## SiO2 film on the Si(111) substrate, interstitial H (charge -1; 3.0 Å into the Si from the interface; nearest its centre are H at 0.0 Å, Si at 1.7 Å and Si at 2.3 Å) in a stack
PBEsol on HSE06 geometries results
remark: atoms' shifts narrowly missed their lab check; one small model of the interface
defect-induced Si 2p core-level binding-energy shift without final-state effects, for an individual atom 1.7 Å from the defect centre: -0.45 eV
defect-induced Si 2p core-level binding-energy shift without final-state effects, for an individual atom 2.3 Å from the defect centre: -0.45 eV
defect-induced Si 2p core-level binding-energy shift without final-state effects, for an individual atom 2.5 Å from the defect centre: -0.41 eV
initial-state contribution to the defect-induced Si 2p binding-energy shift ΔE_B, averaged over 3 atoms at a distance of 2.6 Å from the defect center: -0.45 eV
defect-induced Si 2p core-level binding-energy shift without final-state effects, for an individual atom 2.7 Å from the defect centre: -0.47 eV
initial-state contribution to the defect-induced Si 2p binding-energy shift ΔE_B, averaged over 3 atoms at a distance of 2.9 Å from the defect center: -0.33 eV